Computed values

## Co$_{8}$Ga in I4/mmm, no. 139
HISS results
electronic density of states near the Fermi level (within about 0.2 eV): 0.307 states/eV per atom
DOS spin polarization near E$_{F}$: -33.27 %
largest atomic spin magnetic moment: 1.843 Bohr magnetons

## Sc$_{3}$CoAu$_{2}$ in P4/mmm, no. 123, Zn$_\text{Au}$ defect, 5.56% Zn doping
GGA-PBEsol results
electronic density of states near the Fermi level (within about 0.4 eV): 0.758 states/eV per atom
DOS spin polarization near E$_{F}$: 4.21 %
largest atomic spin magnetic moment: 0.710 Bohr magnetons

## Ti$_{2}$WGe$_{2}$ in P4/mbm, no. 127
GGA-PBEsol results
electronic density of states near the Fermi level (within about 0.2 eV): 0.383 states/eV per atom
polycrystalline shear modulus in the Voigt-Reuss-Hill approximation: 95.97 GPa
Young's modulus (Voigt–Reuss–Hill average): 244.4 GPa
elastic constant C$_{11}$: 298.6 GPa
elastic constant C$_{12}$: 191.2 GPa
elastic constant C$_{13}$: 109.0 GPa

## Ta2VO6 in P42/mnm, Bi substituting for Ta, 1 in 8
BEEF-vdW results
remark: not the ground state
cell spin magnetic moment: 10 Bohr magnetons
largest atomic spin magnetic moment: 2.181 Bohr magnetons